Calculated properties

Calculations on a (100)-oriented monoclinic Nb2W2Mo surface in C2/m (film thickness 12.9 Å) with PBEsol yield an electronic density of states near the Fermi level (within about 0.2 eV) of 0.610 states/eV per atom.